Computed values

Calculations on silicon-doped tetragonal-phase ZrO₂ (P42/nmc), doping level 6.25% of cation sites (in-plane cell vectors of the polar phase's (001) plane scaled by +1% biaxial strain, own orientation of lowest energy, one special quasi-random Zr₃₀Si₂O₆₄ cell) with r2SCAN+rVV10 (remark: the tetragonal cell is distorted, and is tetragonal only on average) yield a mean Bader charge on Si atoms of 3.31 e, a mean Bader charge on Zr atoms of 2.69 e and a mean Bader charge on O atoms of -1.36 e. Calculations on antipolar orthorhombic (Pbca) HfO2 with Si on 6.25% of the cation sites (clamped to the polar phase's (001) plane at +1% biaxial strain, in its own lowest orientation, one quasi-random Hf30Si2O64 cell) with r2SCAN+rVV10 yield a mean Bader charge on Si atoms of 3.26 e, a mean Bader charge on Hf atoms of 2.73 e and a mean Bader charge on O atoms of -1.38 e.